Mg substituting for Bi in SrBi2O6 (P-31m) (1 in 6) was studied in r2SCAN+rVV10, where its net spin moment of the cell equals 3 μB and its largest spin moment on one atom equals 0.468 μB.